DFT results

LiCrSiO4 (space group P4_122, No. 91), neutral O-site vacancy
functional: r2SCAN+U
change of the net moment by a vacancy: 0.00 μB

Sb2TeSe5 (space group Cmcm)
functional: r2SCAN+rVV10
magnetic moment: 0.00 μB/atom

(11-23) Sc3AlO6 surface (space group R-3, No. 148)
functional: DFT (r2SCAN)
surface energy: 1.54 J/m2

Co18Pt6Cu3Si (space group P-3m1, No. 164)
functional: DFT (r2SCAN)
volume: 12.0 Å³/atom

Cs3Al11O18 (space group P-3m1, No. 164)
functional: DFT (r2SCAN)
formation energy: -3.06 eV/atom

Zn4GeTe5 (space group P3m1, No. 156), H at an interstitial site
functional: r2SCAN+rVV10, against HSE06's band edges
defect's deepest level, from the nearer band edge: 0.62 eV
defect's donor level, below the conduction-band bottom: 0.99 eV
defect's acceptor level, above the valence-band top: 0.62 eV
formation energy of interstitial H⁺ at the valence-band top: 1.15 eV

Sn5O6 (space group P2/c, No. 13)
functional: r2SCAN+rVV10
formation energy: -1.54 eV/atom

wurtzite-derived MgGeN2, carriers: holes
functional: HSE06 with spin-orbit coupling where it matters, at 300 K
density-of-states mass of the holes in HSE06: 1.52 mₑ

SnMo2O8 (space group P-3m1, No. 164)
functional: evGW0
calculated band gap: 6.47 eV

InBO3 (space group R32, No. 155)
functional: DFT (r2SCAN)
density: 5.38 g/cm³
cohesive energy: 5.62 eV/atom

Hf2N2Te (space group Immm, No. 71)
functional: hybrid DFT (HSE06)
calculated least direct gap: 1.65 eV
calculated band gap with spin-orbit coupling: 1.55 eV

CsTaWO6 (space group P4_122, No. 91), pair: Ta W
functional: a learned potential, in random cells that it relaxed and DFT didn't
ordering energy by a learned potential, in cells that it relaxed and DFT didn't: -1 meV per atom

CaNi5Pt42 (space group P-6m2, No. 187)
functional: DFT (r2SCAN)
magnetic moment: 0.31 μB/atom

CsPt3In5Ga (space group P-3m1, No. 164)
functional: r2SCAN+rVV10
formation energy: -0.49 eV/atom

AsP3S6 (space group P2_1/m, No. 11)
functional: HSE06+D3
calculated least direct gap: 2.95 eV
calculated band gap with spin-orbit coupling: 2.83 eV
density: 2.69 g/cm³
energy above competing phases: 21 meV/atom

MgNiGa5 (space group P4/mmm, No. 123)
functional: DFT (r2SCAN)
shear modulus: 18 GPa
Young's modulus: 50 GPa